rhombohedral CdGe$_2$ [R$\bar{3}$m]
functional: PBEsol
density: 6.494 g/cm³
mean distance to the nearest neighbour: 2.684 Å
lattice constant a: 3.935 Å

triclinic C$_{34}$H$_{42}$N$_6$NiS$_4$ [P$\bar{1}$], pressure: 1.5 GPa
functional: r²SCAN+D3(BJ)
density: 1.537 g/cm³
mean distance to the nearest neighbour: 1.163 Å
shortest distance from C to its first shell of neighbours: 1.078 Å
longest distance from C to its first shell of neighbours: 1.460 Å
change in volume: -10.85 %

CdS [P42/mnm]
functional: HSE06
density: 4.468 g/cm³
mean distance to the nearest neighbour: 2.522 Å
lattice constant a: 7.158 Å
lattice constant c: 4.192 Å
mean distance from the Cd site to its 4 nearest neighbours: 2.555 Å
lab value: CdS (phase not stated): density 4.82 g/cm³ (single crystal, hexagonal, class 6mm)

MgFeCu2N [P4/mmm]
functional: r2SCAN
density: 6.093 g/cm³
mean distance to the nearest neighbour: 2.101 Å
lattice constant a: 4.008 Å
lattice constant c: 3.753 Å
mean distance from the Fe site to its 2 nearest neighbours: 1.877 Å

rhombohedral Al$_2$Cu$_3$AgCo$_2$ [R3m]
functional: r2SCAN
density: 7.687 g/cm³
mean distance to the nearest neighbour: 2.477 Å
lattice constant a: 4.142 Å
lattice constant c: 20.52 Å
mean distance from the Co site to its first shell of neighbours: 2.637 Å

orthorhombic Al$_5$TaTi$_6$ [Cmmm]
functional: r2SCAN
density: 5.130 g/cm³
mean distance to the nearest neighbour: 2.713 Å
lattice constant a: 4.510 Å
lattice constant b: 13.61 Å
lattice constant c: 6.362 Å
mean distance from the Ta site to its 14 nearest neighbours: 2.923 Å

orthorhombic Hg$_4$Pd$_4$La$_3$ [Immm]
functional: r2SCAN
density: 10.67 g/cm³
mean distance to the nearest neighbour: 2.849 Å
lattice constant a: 4.208 Å
lattice constant b: 8.038 Å
lattice constant c: 15.13 Å
mean distance from the Hg site to its 10 nearest neighbours: 3.116 Å

monoclinic Nb$_3$TaN$_4$ [Cm]
functional: r2SCAN
density: 9.859 g/cm³
mean distance to the nearest neighbour: 2.217 Å
lattice constant a: 10.70 Å
lattice constant b: 2.905 Å
lattice constant c: 5.808 Å
β of the conventional cell: 105.8 °

MnFe2Si [Pm-3m]
functional: r2SCAN
remark: not the ground state
density: 7.478 g/cm³
mean distance to the nearest neighbour: 2.376 Å
lattice constant a: 5.572 Å

WRh2Ga [I4/mmm]
functional: r2SCAN
density: 13.36 g/cm³
mean distance to the nearest neighbour: 2.708 Å
lattice constant a: 3.893 Å
lattice constant c: 7.532 Å
mean distance from the W site to its 12 nearest neighbours: 2.723 Å

TiFe2Ga [Fm-3m], +0.75% biaxial strain in the (001) plane
functional: r2SCAN
remark: doubtful
density: 7.142 g/cm³
mean distance to the nearest neighbour: 2.590 Å
shortest distance from Ti to its first shell of neighbours: 2.590 Å
longest distance from Ti to its first shell of neighbours: 2.590 Å
strain normal to the (001) plane: 5.345 %

orthorhombic La$_2$MgSrO$_5$ [Immm]
functional: r2SCAN
density: 5.754 g/cm³
mean distance to the nearest neighbour: 2.267 Å
lattice constant a: 3.841 Å
lattice constant b: 5.959 Å
lattice constant c: 11.85 Å
mean distance from the Sr site to its 10 nearest neighbours: 2.954 Å

orthorhombic AlIn$_2$NAs$_2$ [Imm2]
functional: PBEsol
density: 5.529 g/cm³
mean distance to the nearest neighbour: 2.323 Å
lattice constant a: 3.808 Å
lattice constant b: 4.062 Å
lattice constant c: 16.33 Å
mean distance from the N site to its 4 nearest neighbours: 2.160 Å

trigonal BAl$_2$N$_2$As [P3m1]
functional: r2SCAN
density: 3.979 g/cm³
mean distance to the nearest neighbour: 1.827 Å
lattice constant a: 3.201 Å
lattice constant c: 15.78 Å
mean distance from the N site to its first shell of neighbours: 1.856 Å

tetragonal SnRaLiNaS$_4$ [I$\bar{4}$]
functional: HSE06
density: 4.028 g/cm³
mean distance to the nearest neighbour: 2.571 Å
lattice constant a: 7.029 Å
lattice constant c: 8.392 Å
mean distance from the S site to its 3 nearest neighbours: 2.560 Å

CrPtF6 [P-1], spins alternating (100) planes
functional: PBEsol
density: 6.079 g/cm³
mean distance to the nearest neighbour: 1.900 Å

orthorhombic Co$_2$RuGeSi$_2$ [Amm2]
functional: PBEsol
density: 8.256 g/cm³
mean distance to the nearest neighbour: 2.437 Å
lattice constant a: 2.857 Å
lattice constant b: 4.039 Å
lattice constant c: 12.12 Å
mean distance from the Ru site to its 14 nearest neighbours: 2.648 Å

tetragonal TiSrSb [I4/mmm]
functional: r2SCAN
density: 5.136 g/cm³
mean distance to the nearest neighbour: 3.031 Å
lattice constant a: 4.388 Å
lattice constant c: 17.28 Å
mean distance from the Ti site to its 8 nearest neighbours: 3.010 Å

rhombohedral Ga$_2$In$_2$BSb$_5$ [R3m]
functional: r2SCAN
density: 5.612 g/cm³
mean distance to the nearest neighbour: 2.590 Å
lattice constant a: 4.340 Å
lattice constant c: 53.80 Å
mean distance from the Sb site to its first shell of neighbours: 2.659 Å

hexagonal TiO$_2$ [P6$_3$/mmc]
functional: r2SCAN
density: 1.815 g/cm³
mean distance to the nearest neighbour: 1.810 Å
lattice constant a: 5.915 Å
lattice constant c: 9.643 Å
mean distance from the Ti site to its 4 nearest neighbours: 1.810 Å
lab value: TiO2 (rutile, P42/mnm): density 4.24 g/cm³ (specific gravity of mineral)

Co7Pd2 [P-31m]
functional: r2SCAN
density: 9.712 g/cm³
mean distance to the nearest neighbour: 2.472 Å
lattice constant a: 4.450 Å
lattice constant c: 6.234 Å
mean distance from the Co site to its 12 nearest neighbours: 2.553 Å

orthorhombic GeAs$_2$S$_2$Te$_2$ [Imm2]
functional: r2SCAN
density: 5.067 g/cm³
mean distance to the nearest neighbour: 2.424 Å
lattice constant a: 5.474 Å
lattice constant b: 5.694 Å
lattice constant c: 11.39 Å
mean distance from the As site to its 6 nearest neighbours: 2.825 Å

hexagonal Bi$_2$VZr$_3$Ti$_3$ [P$\bar{6}$2m]
functional: r2SCAN
density: 7.835 g/cm³
mean distance to the nearest neighbour: 2.776 Å
lattice constant a: 7.460 Å
lattice constant c: 3.896 Å
mean distance from the Ti site to its 2 nearest neighbours: 2.564 Å

tetragonal IrRu$_5$ [P4/mmm]
functional: r2SCAN
density: 14.07 g/cm³
mean distance to the nearest neighbour: 2.676 Å
lattice constant a: 2.686 Å
lattice constant c: 11.41 Å
mean distance from the Ru site to its 12 nearest neighbours: 2.685 Å